Ni3Si (Pm-3m), Ir migration by the vacancy mechanism, on Ni's site, paired with a vacancy of Ni by r2SCAN (remark: not checked against measurements; activation energies built on it missed their lab check) => migration barrier (in all three dimensions) 1.45 eV, top of the highest hop in which the guest moves (above the lowest guest-vacancy pair) 1.45 eV
Pt(MeCp)Me3 adsorbed on Si(111), with one CH3 on each top Si atom, coverage 0.87 per nm², intact by r²SCAN+rVV10 => shortest nonbonded distance from adsorbate H to surface H 2.31 Å, largest change in C-C bond length on adsorption 0.011 Å